First-principles data

1. amorphous InGaZnO4, O atom (neighbours Ga at 1.86 Å (which has 3 O), In at 2.18 Å (5 O), In at 2.19 Å (5 O); 3.08 Å from the defect) at an O vacancy (charge +1; the missing O was bonded to 1 In, 1 Ga and 1 Zn; nearest metals Ga at 1.7 Å, Zn at 2.1 Å, In at 2.4 Å, Zn at 3.0 Å and Ga at 3.5 Å): HSE06 on r2SCAN geometries (remark: a learned potential made the glass; this form is never the stable one in HSE06) net s spin on the atom (in its PAW sphere) 0.007 electrons, net p spin on the atom (in its PAW sphere) 0.053 electrons